Simulation summary

TiPtNi2Al4 (R3m) by DFT-LDA => D(E) averaged from about 0.2 eV below to about 0.2 eV above EF 0.650 states/eV per atom
tetragonal Mo2N, +2.4% axial strain along [110] at fixed cross-section by DFT-LDA => D(E) averaged from about 0.2 eV below to about 0.2 eV above EF 0.723 states/eV per atom
VWIn (P3m1) by TPSS => D(E) averaged from about 0.2 eV below to about 0.2 eV above EF 0.299 states/eV per atom, Fermi velocity averaged over the Fermi surface 4.692 10⁵ m/s
CaPtInSn (Cmc21), under 2 GPa by HSE06 hybrid DFT => D(E) averaged from about 0.2 eV below to about 0.2 eV above EF 0.237 states/eV per atom
RuCuAl3 (I4mm) by HSE06 hybrid DFT => D(E) averaged from about 0.2 eV below to about 0.2 eV above EF 0.171 states/eV per atom
Nb3W2Mo3 (Immm), -1% biaxial strain in the (001) plane by HSE06 hybrid DFT => D(E) averaged from about 0.2 eV below to about 0.2 eV above EF 0.389 states/eV per atom, energy relative to the unstrained structure 4.474 meV per atom, avg. in-plane stress (+ = tension) -4.563 GPa
Si3CGe2 (Imm2), at 6 GPa by optB88-vdW => D(E) averaged from about 0.2 eV below to about 0.2 eV above EF 0.082 states/eV per atom
Sc2ZnAl (P4/mmm) by r2SCAN+D3(BJ)-ATM+SOC => D(E) averaged from about 0.2 eV below to about 0.2 eV above EF 0.577 states/eV per atom, Fermi velocity averaged over the Fermi surface 3.647 10⁵ m/s
Rh2Cu4Al (C2/m) by DFT (PBEsol) => D(E) averaged from about 0.2 eV below to about 0.2 eV above EF 0.407 states/eV per atom
VCo3Ge3Si (R3) by DFT (PBEsol) => D(E) averaged from about 0.2 eV below to about 0.2 eV above EF 0.965 states/eV per atom
HgTe (P63/mmc) by WC => D(E) averaged from about 0.2 eV below to about 0.2 eV above EF 0.537 states/eV per atom, Fermi velocity averaged over the Fermi surface 3.365 10⁵ m/s
CrPt6Pb (P4/mmm) by revTPSS => D(E) averaged from about 0.2 eV below to about 0.2 eV above EF 1.018 states/eV per atom, spin polarization near the Fermi level 51.40 %, largest single-site spin moment (m_max) 2.774 μ_B
CoNi5Ir (I4mm) by r2SCAN meta-GGA => D(E) averaged from about 0.2 eV below to about 0.2 eV above EF 1.218 states/eV per atom, spin polarization near the Fermi level -59.45 %, largest single-site spin moment (m_max) 1.983 μ_B
Y4IrSe3 (Cmmm) by optB88-vdW => D(E) averaged from about 0.2 eV below to about 0.2 eV above EF 0.680 states/eV per atom
NiGaSe2 (P-4m2) by mBEEF => D(E) averaged from about 0.2 eV below to about 0.2 eV above EF 0.676 states/eV per atom, Fermi velocity averaged over the Fermi surface 2.861 10⁵ m/s
SrAlB2O6 (R-3), at 4 GPa by DFT (PBEsol) => D(E) averaged from about 0.2 eV below to about 0.2 eV above EF 0.927 states/eV per atom
GeSi8C (R3m) by WC => D(E) averaged from about 0.2 eV below to about 0.2 eV above EF 0.072 states/eV per atom
MnTe2 (Cmce) by rev-vdW-DF2 => D(E) averaged from about 0.2 eV below to about 0.2 eV above EF 0.731 states/eV per atom, spin polarization near the Fermi level -18.13 %, largest single-site spin moment (m_max) 2.882 μ_B; vs measured: MnTe2 (pyrite, Pa-3): ordered moment 5 μB (for Mn)
TiSe (Pnma) by TM => D(E) averaged from about 0.2 eV below to about 0.2 eV above EF 0.563 states/eV per atom
Hf3Mn2Ag (P4/mmm) by r2SCAN meta-GGA => D(E) averaged from about 0.2 eV below to about 0.2 eV above EF 0.639 states/eV per atom
MnB4 (Pnnm), uniaxial strain ε = -1.5% along [001] by v2-sregTM => D(E) averaged from about 0.2 eV below to about 0.2 eV above EF 0.148 states/eV per atom, spin polarization near the Fermi level -21.48 %, largest single-site spin moment (m_max) 0.610 μ_B
C11b Cr2Al (I4/mmm), +2% uniaxial strain along [100] by DFT-LDA => D(E) averaged from about 0.2 eV below to about 0.2 eV above EF 0.877 states/eV per atom, Fermi velocity averaged over the Fermi surface 2.662 10⁵ m/s
Ni2PdSn2 (P3m1) by OFR2 => D(E) averaged from about 0.2 eV below to about 0.2 eV above EF 0.444 states/eV per atom
V4TiC5 (R-3m), under 1.5 GPa by DFT (PBEsol) => D(E) averaged from about 0.2 eV below to about 0.2 eV above EF 0.417 states/eV per atom